Computed values

- bare W(110), isopropoxodimethylaluminium adsorbed on a full inhibitor layer of acetic acid (bound by AcOH → C2H3O2* + ½ H2; 7.4 per nm²), less one molecule per cell,, 1.48 nm² cell, gas at 10 Pa: transition-state theory on r2SCAN+rVV10 (remark: not checked against measurements; a better pose may have been missed; the adsorbed precursor has a lower state, perhaps behind a barrier; with estimated vibrations) log10 of the equilibrium fractional coverage by the intact molecule, ignoring reactions (250 °C) -10.0
- the aqueous cleavage of the Ge-O bond of GeF3-OGe(OH)3 (a cluster model of GeO2) by H2O2 (keeping its O-O bond), 3 further explicit waters, etchant at 1 mol/L, associative path: ωB97M-V/SMD//B3LYP-D4 (remark: this method missed its lab check) electronic energy of the reactant complex relative to the separated reactants -42.5 kJ/mol, electronic energy of the first intermediate relative to the separated reactants (adduct) -71.2 kJ/mol, electronic energy of the second transition state relative to the separated reactants (H transfer) -68.5 kJ/mol, electronic energy of the second intermediate relative to the separated reactants (adduct) -84.8 kJ/mol, electronic energy of the third transition state relative to the separated reactants (Ge-O forms) -73.4 kJ/mol, electronic energy of the third intermediate relative to the separated reactants (adduct) -94.2 kJ/mol
- V_N near the Si2N2O/Si(001) interface, z = 2.6 Å into a-Si2N2O (z = 0 at interface 2), bonding neighbors: 3 Si: HSE06 (remark: one site in one model; the defect moves or rebonds away from this site; a lower state of another sort isn't counted; this method missed its lab check; includes rebonding) mass-weighted displacement ΔQ between the charge states (+1/0) 12.9 amu^½ Å
- alpha-alumina, H interstitial defect (H_i), q = +1, defect density 1×10²⁰ cm⁻³, RTA at 300 K, without phonon-carrier scattering: r2SCAN + T-matrix and Boltzmann transport (remark: this method missed its lab check on dopants that give free carriers; the defect's scattering is probably a little low) phonon frequency (below which 50% of the heat is carried) 4.7 THz, phonon mean free path (below which 50% of the heat is carried) 59 nm
- Sb substitutional at the W site of freestanding single-layer 2H-WS2: HSE06 (remark: a lower bound, as the guest's own compounds aren't counted; not checked against measurements) formation energy when neutral (W-rich, with Sb from solid Sb) 6.28 eV, formation energy when neutral (S-rich, with Sb from solid Sb) 3.54 eV
- CrB-type niobium monoboride: r2SCAN + Boltzmann transport (remark: this method missed its lab check) phonon-limited resistivity at 673 K (along a) 33.9 μΩ cm, phonon-limited resistivity at 673 K (along b) 23.9 μΩ cm, phonon-limited resistivity at 673 K (along c) 22.3 μΩ cm, phonon-limited resistivity at 673 K (averaged over directions) 25.8 μΩ cm
- antiperovskite Ni3CdN, r2SCAN-relaxed structure: r2SCAN + spin-orbit coupling product ρλ of resistivity and mean free path (constant mean free path) 13.8 ×10⁻¹⁶ Ω m²
- polar orthorhombic (Pca21) HfO2 with Al on 6.25% of the cation sites and compensating vacancies on 1.56% of the O sites, (111) film at +2% biaxial strain, one quasi-random Hf30Al2O63 cell, single domain, axis 1 the long one and 3 along the polarization as counted from fluorite: r2SCAN+rVV10 (remark: not checked against measurements) elastic constant C11 299 GPa, elastic constant C22 381 GPa, elastic constant C33 381 GPa, elastic constant C23 131 GPa, elastic constant C13 79 GPa, elastic constant C12 126 GPa
- carbon (space group Fd-3m), Cu substitutional (Cu_C), charge 0, spin 3/2, about Td symmetry, nucleus: C with 4 C at 1.53 to 1.55 Å, 3.92 Å from the atom with the most spin, mean of 12 alike: r2SCAN on HSE06 geometries net spin on the atom (in its Voronoi cell) 0.034 electrons
- the gas-phase dissociation SnCl2(OH)⁻ → SnCl2⁻ + OH: ωB97M-V//ωB97X-D3(BJ) (remark: not checked against measurements) dissociation energy at 0 K 4.06 eV
- Hf(NMe2)4 adsorbed on GaN(0001), with OH on three in four of the top Ga atoms and H2O on the rest, molecularly adsorbed at 0.95 per nm²: r2SCAN+rVV10 (remark: the slab has an unscreened polarization field; the surface is metastable, as it has a lower form; at best metastable, as a reacted form is lower in r2SCAN+rVV10) shortest hydrogen bond (O-H···N, from the surface's H to the acceptor) 2.11 Å, largest change in Hf-N bond length on adsorption 0.016 Å
- HZO (space group Pc), O vacancy next to an O vacancy (V_O–V_O), polar orthorhombic phase, Hf and Zr in alternate (001) planes, charge +1, spin 1/2, on the O site with 1 Hf and 2 Zr at a mean 2.11 Å and the O site with 2 Hf and 2 Zr at a mean 2.19 Å, about C1 symmetry, nucleus: Zr with 6 O at 2.10 to 2.21 Å, with the most spin: r2SCAN on HSE06 geometries (remark: the isotropic part is numerically unsure by about 3 MHz; the isotropic part lacks core polarization; in a test radical the isotropic part was over 25% off the all-electron value) isotropic ⁹¹Zr hyperfine coupling a -103 MHz
- rearranged surface-fluorinated wz-ZnO(10-10) slab bearing F, with a further 2 F substituted for each of 1.5 O atoms per nm², surface area of 1.34 nm² per cell: r2SCAN+rVV10 (remark: a rebuilt layer, which a real surface needn't reach) shift of the vacuum level from the unmodified surface (against the potential deep in the slab) 0.27 eV
- gaseous PI2: PBE0-D3(BJ) dipole moment 0.02 D, HOMO energy -6.47 eV, calculated HOMO-LUMO gap 3.00 eV, zero-point energy 4.8 kJ/mol, standard entropy at 298 K 325 J/(mol K), harmonic wavenumber of the strongest infrared band 362 cm-1
- amorphous In-Ga-Zn oxide (In:Ga:Zn = 2:1:2), Zn atom (bonded to 5 O; 2.79 Å from the defect) at an O vacancy holding one H (charge -1; as H on metal; the missing O was bonded to 2 Ga and 1 Zn; nearest metals Zn at 1.7 Å, Ga at 1.8 Å, Ga at 2.6 Å, Zn at 2.9 Å and In at 3.2 Å): r2SCAN (remark: such values missed their lab check; a learned potential made the glass; it may ionize in a larger cell; metals trap two of the electrons, and in HSE06 such forms are almost never as stable as charge +1; includes a lasting rearrangement of the glass) quadrupole coupling C_Q of ⁶⁷Zn 7.4 MHz, field-gradient asymmetry η 0.40
- [Hf(C2H3O2)(OH)3(H2O)2] in aqueous solution, distorted octahedral, singlet, ligand bound by 1 carboxyl O; ligand, in any protonation state: acetate: ωB97M-V/SMD//B3LYP-D4 with no outer waters intrinsic atomic orbital charge on Hf 1.72 e, intrinsic atomic orbital charge on the acetate ligand -0.57 e, mean intrinsic atomic orbital charge per hydroxide ligand -0.48 e, mean intrinsic atomic orbital charge per water ligand 0.14 e, intrinsic atomic orbital charge on the most positive H 0.438 e
- amorphous InGaZnO4 of low density (5.24 g/cm³), O atom (bonded to 1 In and 2 Ga; 3.66 Å from the defect) at interstitial H (charge -1; as a hydroxyl; nearest metals Zn at 2.4 Å, In at 2.7 Å, Zn at 2.8 Å, In at 2.9 Å and In at 2.9 Å): LAK on r2SCAN geometries (remark: such values missed their lab check; a learned potential made the glass; it may ionize in a larger cell; metals trap two of the electrons, and in HSE06 such forms are almost never as stable as charge +1) quadrupole coupling C_Q of ¹⁷O 5.51 MHz
- solid Cu(tfac)2, crystalline molecular solid, P-1 symmetry, primitive-cell Z = 1: rev-vdW-DF2 mean Cu-O bond length 1.935 Å, shortest intermolecular F-H contact 2.40 Å, shortest intermolecular O-H contact 2.48 Å, shortest intermolecular F-C contact 3.13 Å, shortest intermolecular Cu-C contact 3.22 Å
- ruthenium (space group P6_3/mmc), freestanding 0.7-nm-thick (10-10)-oriented thin film, 6-atomic-layer film at 300 K, current flow parallel to [0001], two Ru-terminated surfaces with a first interlayer distance of 0.78 Å as cleaved, 8.7 Cl adatoms per nm² in an ordered array on the upper one: r2SCAN (remark: not checked against measurements; magnetic here, unlike the bulk, perhaps spuriously; functionals differ widely on its moments; the adsorbed atoms are so close that they probably repel and overlap) ballistic conductance per width 8.26 G₀/nm, ballistic conductance per cross-sectional area 0.910 ×10¹⁵ S/m², ratio to the bulk's ballistic conductance per area 0.541, ratio to the bulk's conductivity (at the same constant relaxation time) 0.271, share of the ballistic conductance in the majority spin channel 49 %, ratio to the clean film's ballistic conductance (along the same crystal direction) 0.803
- adsorbate-free Si(100) with buckled Si-Si dimers in a p(2×2) arrangement, surface Si atom (bonded to 3 Si, and to S of the adsorbate; 0.4 Å below the adsorbate-free surface's top heavy atom; one of 2 alike) beside intact adsorbed SF4, θ = 0.85 nm⁻²: HSE06 ΔSCF on r2SCAN+rVV10 geometries (remark: its lab check passed, but had no case like this; at best metastable, as a reacted form is lower) core-level Si 2p3/2 binding energy (from the vacuum level of the adsorbate-free surface, calibrated to one measured line) 104.33 eV, core-level Si 2p3/2 binding-energy shift (relative to the substrate's own line) 0.04 eV
- AlN(0001), with NH2 on three in four of the top Al atoms and NH3 on the rest, band of the symmetric N-H stretch of weakly hydrogen-bonded NH2 bonded to Al (6 modes per cell), 1.0 nm² cell: rev-vdW-DF2 (remark: the slab has an unscreened polarization field) harmonic wavenumber (intensity-weighted mean) 3374 cm-1
- aqueous-phase reaction of H3PO4, aided by H3O⁺, with the silicon nitride model compound SiF3-NHSiH3 to break the Si–N bond, 3 additional explicit water molecules, 1 M preassociated etchant, alternative associative pathway, not the lowest path found: ωB97M-V/SMD//B3LYP-D4 (remark: this method missed its lab check; ωB97M-V's Si-N barriers are far below those from measured etch rates) Gibbs energy barrier at 25 °C (largest rise from the reactants or any minimum reached first) 62.1 kJ/mol
- polar orthorhombic (Pca21) ZrO2 with Co on 9.38% of the cation sites and compensating vacancies on 4.69% of the O sites, zero pressure, one Zr29Co3O61 SQS: r2SCAN+rVV10 density 5.838 g/cm³, effective polar phonon frequency 304 cm-1
- rhombohedral InGaZnO4 (R3m) with Nb substituting for 25% of the In (3.1×10²¹ dopants per cm³), crystal with Ga and Zn in separate layers, periodic array of neutral dopants, at the undoped r2SCAN lattice, site symmetry 3m, no spin-orbit coupling: TASK on r2SCAN geometries (remark: the same calculation in HSE06 missed its lab check; another form is close in energy, and other methods may prefer it; dopant states pin the Fermi level, so the carrier count is an estimate) optical effective mass along c (undoped host with as many electrons in rigid bands) 0.414 m_e, optical effective mass perpendicular to c (undoped host with as many electrons in rigid bands) 0.396 m_e
- CF2 adsorbed on Co(0001): rev-vdW-DF2 (remark: this method missed its lab check) formation energy (against HF(g), CH4(g) and H2(g)) 2.28 eV
- freestanding ZrO2 membrane with (111) faces and 2 cation layers, derived from the monoclinic P21/c polymorph, before adsorption: r2SCAN+rVV10 (remark: not checked against measurements) surface stress along the cell's 7.33 Å edge (positive if tensile) 4.26 N/m, surface stress perpendicular to the cell's 7.33 Å edge (positive if tensile) 2.57 N/m, magnitude of the shear surface stress along the cell's 7.33 Å edge 1.13 N/m
- isolated Ga atom on suspended graphene with a 555-777 reconstructed double vacancy: HSE06+rVV10 on r2SCAN+rVV10 geometries (remark: the same calculation in r2SCAN+rVV10 missed its lab check) binding energy (at its deepest site, against the free atom, positive if bound) 2.60 eV, energy relative to the free atom (at the transition state for passing through) 2.87 eV, energy relative to an adatom on the pristine sheet (at its deepest site) -1.60 eV, energy relative to an adatom on the pristine sheet (at the transition state for passing through) 3.87 eV
- the gas-phase ion-pair formation e⁻ + InMe(PH3) → InMe⁻ + PH3⁺ + e⁻: PBE0-D3(BJ)//ωB97X-D3(BJ) (remark: not checked against measurements) thermochemical threshold energy at 0 K 9.67 eV
- a-SiO2 with OH coverage of 4.1 nm⁻², O atom (in C2H8NOSi; bonded to H and Si; accepting an H bond from O, donating an H bond to O) of the adsorbed product of the step O-SiH(NMe2)2* + H2O → O-SiH(NMe2)(OH)* + HNMe2 (earlier: SiH(NMe2)3 binds at O-H and loses NMe2 as HNMe2), θ = 0.69 nm⁻²: PBEsol ΔSCF on r2SCAN+rVV10 geometries (remark: not checked against measurements; one small patch, and a learned potential made the glass; the surface is metastable, as it has a lower form; the product may have lower forms) core-level O 1s binding-energy shift (relative to O bonded to 2 H in gaseous H2O) -1.87 eV
- dissociative electron ionisation of an isolated SiCl2Br molecule giving neutral SiCl2, Br⁺ and 2 outgoing electrons: r2SCAN-D4//ωB97X-D3(BJ) (remark: not checked against measurements) thermochemical threshold energy at 0 K 14.29 eV
- an adlayer of CH on Mo(111), 1.2 nm² cell: rev-vdW-DF2 work function (0.8 per nm²) 4.19 eV, mean Bader charge per adsorbate (0.8 per nm²) -1.03 e, work function (3.3 per nm²) 3.97 eV, mean Bader charge per adsorbate (3.3 per nm²) -1.06 e, work function (5.8 per nm²) 3.78 eV, mean Bader charge per adsorbate (5.8 per nm²) -1.06 e
- H-precovered Si(001)-(2×1), reaction site excepted, with one C atom in the subsurface directly under the site, reaction Si2H6(g) → SiH3* + SiH3* (dissociative adsorption) at the two atoms of one dimer (bare Si and bare Si), A = 2.36 nm² per surface cell: r2SCAN+rVV10 zero-point correction to the activation barrier (from the adsorbed state) -0.07 eV, zero-point correction to the transition-state energy (relative to the separated reactants) -0.03 eV, zero-point correction to the adsorption energy before reaction 0.04 eV, zero-point correction to the reaction energy (from the separated reactants to the product) 0.06 eV